Q: What does BEEF-vdW give for the (110) Pd5Sn surface (space group #67) (film thickness 4.5 Å)?
A: The work function is 5.19 eV.

Task: estimate the DFT-PBEsol result for the (110) Au5Ag2 surface (space group #15) (film thickness 9.3 Å).
Answer: work function 5.08 eV